Calculated properties

Q: What does r2SCAN+U+rVV10 give for CrCuTl2Br6 (Fm-3m, #225)?
A: The conduction-band effective mass is 0.89 m_0.

Task: estimate the r²SCAN result for Sb2O5 (Cmmm).
Answer: conduction-band effective mass 0.18 m_0

Task: estimate the r2SCAN+rVV10 result for C18H14FNO4 (P2_1, #4).
Answer: conduction-band effective mass 5.20 m_0

Q: What does r²SCAN give for Fe2SiS4 (Pnma)?
A: The conduction-band effective mass is 1.50 m_0.

Q: What does r²SCAN give for NpPS4 (I4_1/acd, #142)?
A: The conduction-band effective mass is 7.50 m_0.

Q: What does r2SCAN+U give for PaFeSi2O8 (I-4m2, #119)?
A: The conduction-band effective mass is 25.00 m_0.

Q: What does r²SCAN give for MgZnS2 (I-42d)?
A: The conduction-band effective mass is 0.25 m_0.

Q: What does r2SCAN+rVV10 give for Cs8Br3Cl4F (C2/m, #12)?
A: The conduction-band effective mass is 0.41 m_0.

Task: estimate the r²SCAN result for InPbIO6 (P312, #149).
Answer: conduction-band effective mass 0.55 m_0

Q: What does r²SCAN give for AlNiNd3S7 (P6_3, #173)?
A: The conduction-band effective mass is 5.30 m_0.

Task: estimate the r2SCAN+rVV10 result for RbSCN (Pnma).
Answer: conduction-band effective mass 0.69 m_0

Q: What does r2SCAN+rVV10 give for C20H17N3O3 (P1, #1)?
A: The conduction-band effective mass is 13.00 m_0.